Calculated properties

ordered Mg0.75Cd0.25Te0.25S0.75 in R3m was studied in rSCAN, where its energy of mixing from Mg3CdTe4 and Mg3CdS4 in the P-43m structure equals 42.23 meV/atom.